Simulation summary

Formula	Symmetry	Case	Theory	Remark	ΔE_sub [eV]
Au3In4Bi3	P3m1	Cu substituting for Au (next to 3 Au and 4 In), 1 in 9	r²SCAN	-	0.42
wurtzite ZnSe	P63mc	Ta substituting for Zn, 1 in 24	r2SCAN-L	doubtful: it includes the strain energy of another functional's geometry	3.34